Computed values

1. In2GaP2Sb (I-4m2), at 0.5 GPa: PBEsol lowest zone-center optical phonon frequency (negative if imaginary) 38.34 cm⁻¹, isotropic average of the lattice thermal conductivity tensor at room temperature 9.713 W m-1 K-1, κph(300 K) perpendicular to the c axis 11.58 W m-1 K-1, isotopically pure lattice thermal conductivity κ_pure at room temperature, averaged over x, y and z 9.801 W m-1 K-1